Simulation summary

SbI2Cl in P1 / a photovoltaic cell's simulation (drift-diffusion, with HSE06's gap and AMSET on r2SCAN's bands) / optical-to-electrical conversion efficiency under 405 nm laser irradiation 61.2 % / FF (laser, λ = 405 nm) 88 % / zero-bias spectral responsivity (SR) at a laser wavelength of 405 nm 326 mA/W / Voc (405 nm laser) 2.12 V